Computed values

the reaction Ir(C2H5)F5* + H* → IrF5* + C2H6* on Ir(111) was studied in RPBE//rev-vdW-DF2 (remark: this method puts whole depositions too far uphill), where its ΔE$_{rxn}$ (species adsorbed separately) equals 0.05 eV. Within scalar-relativistic Hartree-Fock, a single gas-phase pair of neutral Zr and I atoms (different orbitals for different spins, lowest state found) (remark: unlike r2SCAN's) is found to have a net number of unpaired electrons at 0.5 Å of 7, a net number of unpaired electrons at 1.2 Å of 3, a net number of unpaired electrons at 1.3 Å of 5, a net number of unpaired electrons at 1.4 Å of 5 and a net number of unpaired electrons at 2.2 Å of 3. Within B2GP-PLYP-D3(BJ)//ωB97X-D3(BJ), the reaction CH$_3$CCl$_3$(g) + e⁻ → CCl$_3$CH$_2$(g) + H⁻(g) (parent molecule: 1,1,1-trichloroethane) (remark: not checked against measurements) is found to have a thermodynamic energy threshold E$_{thr}$ at 0 K of 3.80 eV. Within DFT (r2SCAN), O on C's site in C (Fd-3m) (neutral, 2 unpaired electrons) is found to have a distance of the oxygen atom from its nominal lattice position of 0.33 angstrom. Within r²SCAN+rVV10//rev-vdW-DF2, the reaction CHC(C)O* → CCO* + CH* on Rh(211) (remark: not checked against measurements; the slab's lower magnetic state isn't used) is found to have a ΔE$_{rxn}$ (species adsorbed separately) of -0.55 eV. The etch step (*N)2(*NH)Ti(NH2) + HF(g) + H2O(g) → (*N)2(*NH)TiF + H2O(g) + NH3(g) (HF replacing NH2, with H2O as the proton's relay; Ti in place of the reacting Si atom) on β-Si3N4(0001) with 6.0 NH2 and 6.0 NH per nm² (1.50 nm² cell) was studied in HSE06-D3(BJ)//r²SCAN+rVV10 (remark: not checked against measurements), where its E$_{coads}$ (both molecules before reaction, negative when bound) equals -1.27 eV, its reaction energy ΔE$_r$ (free reactants → free products) equals -1.25 eV, its ΔE (separated reactants → adsorbed products) equals -2.00 eV and its desorption energy E$_{des}$ of both gas-phase products equals 0.75 eV. gaseous TiCl4 (name: titanium tetrachloride) was studied in ωB97X-D3(BJ), where its zero-point energy correction equals 0.162 eV, its harmonic wavenumber of the lowest-frequency vibration equals 115 cm⁻¹ and its highest harmonic vibrational frequency equals 523 cm⁻¹. N(CH3)3 adsorbed on Ni(111) was studied in rev-vdW-DF2, where its ΔZPE of adsorption equals 0.05 eV, its sum of net atomic Bader charges over the adsorbate equals 0.09 e, its work function change upon adsorption at one adsorbate per 0.85 nm² equals -1.32 eV and its upper end of the adsorbate's harmonic vibrational spectrum equals 2999 cm⁻¹. Within ωB97X-D3(BJ), the gas-phase abstraction Ta((CH3)3CN)(N(CH3)2)3 + H → Ta((CH3)3CN)(CH3NCH2)(N(CH3)2)2 + H2 is found to have a reacting C-H bond length in reactant 1 of 1.10 angstrom, a MBO(C–H) for the reacting bond in the first reactant of 0.95, a Hirshfeld charge q_Ta in reactant 1 of 0.67 e and a Hirshfeld atomic charge of the carbon at the reaction centre in the first reactant of -0.07 e. Within r²SCAN-D4//PBE0-D3(BJ), the gas-phase reaction Al(NiPr2)3 → Al(NiPr2)2 + NiPr2 (remark: not checked against measurements) is found to have a reaction enthalpy for bond cleavage at 298 K of 326.3 kJ/mol. Within ωB97X-D3(BJ), gaseous OsOF⁺ (singlet, cation of: fluorooxoosmium) (remark: a ground state's spin is unsure) is found to have an Os-O internuclear distance of 1.613 angstrom, an Os-F internuclear distance of 1.804 angstrom and a F–Os–O interatomic angle of 158 degrees. Within ωB97M-V//ωB97X-D3(BJ), gaseous CdF2 (name: cadmium difluoride) (remark: not checked against measurements) is found to have an adiabatic IE of 12.87 eV, an electron affinity at the fixed neutral geometry of 0.51 eV, an EA_ad of 1.32 eV and a vertical detachment energy of the anion of 2.44 eV. the gas-phase reaction WF6 → WF5 + F was studied in rev-vdW-DF2//PBE0-D3(BJ), where its heat of reaction, ΔH, at 298 K equals 547.9 kJ/mol. O_1 on monolayer WSe$_2$ was studied in rev-vdW-DF2 (remark: not checked against measurements), where its adatom adsorption energy, E$_{ads}$ = E(slab+atom) − E(slab) − E(atom) equals -3.528 eV. The reaction Si-O + NH3 → Si-NH2 + H-O of one molecule with one Si-O bond in SiO$_2$ (amorphous, Si:OH = 6:1, model formula Si$_{36}$O$_{75}$H$_6$) (one site chosen for a low-lying TS, d(Si–O) = 1.63 Å, ∠Si–O–Si = 138°, 4 O on the attacked Si, 2 Si on the leaving O) was studied in rev-vdW-DF2 on r²SCAN+rVV10 geometries (remark: not checked against measurements; the glass is a bond-switching model), where its energy of the molecular precursor state relative to the gas-phase molecule plus the empty glass equals -0.50 eV. A C atom (in C6H10; bonded to 2 H and 2 C; one of 2 alike) of reacted 3-hexyne (inserted into a surface Si-Si bond) on Si(100)-(2×1) slab with one OH at the same end of every dimer in a row and one H at the opposite end (adsorbate coverage of 0.85 per nm²) was studied in PBEsol ΔSCF on r²SCAN+rVV10 geometries (remark: not checked against measurements; other products may be lower), where its core-level C 1s binding-energy shift (relative to C bonded to 2 H and 2 C in gaseous hexyne) equals -1.94 eV. Within r²SCAN on r²SCAN+rVV10 geometries, Al substituting for Hf at the 180° domain wall on (010) in ferroelectric orthorhombic (Pca2_1) Hf$_{0.5}$Zr$_{0.5}$O$_2$ (tetragonal pattern unchanged across the wall, polar layers unshifted, cations ordered in alternating planes ⊥ c, charge q = -1, defect position (0, 0, 0) in nonpolar parent-cell coordinates, wall area 53 Å²/defect) (remark: not checked against measurements; uncorrected for its images' field, which can attract the wall) is found to have a defect energy offset between the two domains, magnitude of 0.000 eV. Cr(CO)$_6$ on a suspended single layer of MoS$_2$ (molecular adsorption, coverage 0.72 nm⁻²) was studied in r²SCAN+rVV10 (remark: not checked against measurements), where its adsorbate binding energy E$_b$ (more negative = stronger binding) equals -0.35 eV. gaseous GaCl(OH2)⁻ (doublet, in loosely held pieces, anion of: aquachlorogallium) was studied in ωB97X-D3(BJ), where its Ga partial atomic charge (Hirshfeld) equals -0.38 e, its Cl partial atomic charge (Hirshfeld) equals -0.46 e, its Hirshfeld ρ$_s$(Ga) equals 0.85 and its Hirshfeld ρ$_s$(Cl) equals 0.06. rutile TiO2 with 3 Hf for Ti in 8 formula units (one quasi-random cell, stress-free, space group Imm2, the ideal rutile cell's axes a ≤ b, single domain at 0 K and fixed strain) was studied in DFT (PBEsol) (remark: the same calculation in r2SCAN+rVV10 missed its lab check; the cell is polar, so this may be a frozen ferroelectric's response; undoped rutile TiO2 comes out much too soft), where its smallest eigenvalue of the static dielectric tensor equals 39.2, its middle eigenvalue of the static dielectric tensor equals 85.4 and its max. principal static k-value equals 85.7. Within ωB97M(2) with measured sublimation enthalpies and rev-vdW-DF2's formation energy of the solid, the reaction [NiCl2]2(g) + 8/7 SiH3CH3(g) → Ni2Si(s) + 1/7 SiCl4(g) + 8/7 CH3(g) + 24/7 HCl(g) (remark: the same calculation in ωB97M-V missed its lab check) is found to have a Δ$_r$H(298 K) of -0.55 eV. gaseous Hf(OMe)2 (name: dimethoxohafnium) was studied in ωB97X-D3(BJ), where its distance from central Hf to ligand O equals 1.906 angstrom and its O–Hf–O angle equals 147 degrees. Within HSE06//r²SCAN+rVV10, Si$_{0.5}$Ge$_{0.5}$(100)-(2×1), with one H on each dimer atom, after replacing 3.3 H per nm² by F (1.23 nm² slab cell) (remark: one random arrangement of the alloy; r2SCAN+rVV10 missed its lab check on level shifts) is found to have a change in the vacuum level from the unmodified surface, with potentials aligned deep in the slab of 0.76 eV. Within HSE06 on r²SCAN geometries, an O atom (bonded to 3 Ga; 3.21 Å from the defect) at interstitial H (charge -1; as a hydroxyl; nearest metals Ga at 2.4 Å, In at 2.6 Å, In at 2.6 Å, Ga at 2.8 Å and In at 2.9 Å) in amorphous In-Ga oxide (In:Ga = 2:1) (remark: such values missed their lab check; a learned potential made the glass; metals trap two of the electrons, and in HSE06 such forms are almost never as stable as charge +1) is found to have a C_Q(¹⁷O) of 6.29 MHz.